Computed values

amorphous InGaZnO₄ cooled from the melt at 270 K/ps, O atom (neighbours Ga at 1.87 Å (which has 4 O), Zn at 2.04 Å (3 O), Zn at 2.06 Å (4 O), In at 2.18 Å (6 O); 2.69 Å from the defect) at interstitial H (charge -1; as H on metal; nearest metals Zn at 1.6 Å, Zn at 2.0 Å, In at 2.7 Å, Ga at 2.8 Å and Zn at 3.1 Å); LAK ΔSCF on r²SCAN geometries (remark: not checked against measurements; a learned potential made the glass; usually not the lowest form at this charge; includes a lasting rearrangement of the glass; without the cell's charged background, about 0.2 eV higher per unit of positive charge); O 1s XPS binding energy shift vs. the mean over O atoms in the defect-free film: -0.14 eV